[r2SCAN+rVV10] A15 Nb3Ir, Co atom occupying an Ir lattice site, 1 in 8: DOS near E_F (about ±0.4 eV) = 0.719 states/eV per atom
[DFT-r2SCAN] aragonite calcium carbonate(001) slab, 4.0 Å film: ionization potential = 5.7 eV
[HSEsol] WMo2Ge6(010) slab [Immm], 12.3 Å film: calculated E_g = 0.0 eV
[SevenNet-0 (machine-learned potential)] LaAgCuGe2 [I-4m2]: min. optical phonon freq. at Γ (imag. as negative) = 35.59 1/cm
[DFT-HSE06] Cu2SnBr6, neutral Sn-on-Cu antisite in a sheet, 36-atom cell: calculated width of the largest electronic gap close to E_F = 2.223 eV, net spin magnetization integrated over the cell = 0.991 Bohr magnetons, maximum local spin moment = 0.105 Bohr magnetons
[MS0] CdI2-type VBr2 [P-3m1], sheet, 4 layers (remark: not the ground state): magnetic moment per atom = 1.0 Bohr magnetons per atom
[DFT-r2SCAN] CdAl2Te4 [P-42m]: calculated width of the largest electronic gap close to E_F = 1.915 eV, calculated highest occupied to lowest unoccupied eigenvalue gap = 1.915 eV
[DFT-r2SCAN] RbEuS2(11-20) slab [R-3m], 4.1 Å film: electron affinity χ = 4.5 eV